compound, space group, system, theory, remark, result
LuPdAl, P31m, "Ag substituting for Pd (6-fold site), 1 in 9", r²SCAN, -, electronic density of states near the Fermi level (within about 0.4 eV) 0.557 states/eV per atom
UBi2O6, P-3m1, "Pb substituting for Bi, 1 in 8", r²SCAN, doubtful: it includes the strain energy of another functional's geometry, substitution energy E_sub 1.1 eV
NiPdSb(110) slab, F-43m, slab thickness = 8.3 Å, r²SCAN, -, electronic density of states near the Fermi level (within about 0.2 eV) 0.725 states/eV per atom
AlKS2, C2/c, "neutral K vacancy (V(K)), 32-atom supercell, elemental reference states", vdW-DF2, doubtful: it includes the strain energy of another functional's geometry, formation energy 3.9 eV
RuMn5Nb6, Immm, "neutral Nb vacancy (V(Nb)) (next to 6 Mn, 6 Nb and 2 Ru), 24-atom supercell, elemental reference states", r²SCAN, -, formation energy 3.5 eV
Al8CuCoRu6, P4/mmm, -, GGA-PBEsol, -, electronic density of states near the Fermi level (within about 0.4 eV) 0.633 states/eV per atom
PdRh, -, "(0001)-cut slab, approximately 9 Å in thickness, {0001}-oriented with respect to the parent hexagonal axes", HSE, -, computed band-gap energy 0.0 eV
rock-salt LaS, Fm-3m, -, GGA-PBEsol, -, electronic density of states near the Fermi level (within about 0.4 eV) 0.543 states/eV per atom
In4AgLa5(110) slab, P4/mmm, slab thickness = 10.4 Å, r²SCAN, -, γ_surf 0.8 J/m2
Al3CoNb2(10-10) slab, P63/mmc, slab thickness = 4.4 Å, PBEsol+SOC, -, magnetization M 0.1 μB per atom
USb, Pm-3m, "(110) surface, 7.8 Å film", GGA-PBEsol, -, electronic density of states near the Fermi level (within about 0.2 eV) 2.958 states/eV per atom; spin polarisation of the electronic states near the Fermi level 85.55 %; largest local magnetic moment (spin contribution) 2.534 μB
MgPt5Al2, I4/mmm, "(100) surface, 10.0 Å film", r²SCAN+D3(BJ)-ATM, -, computed band-gap energy 0.0 eV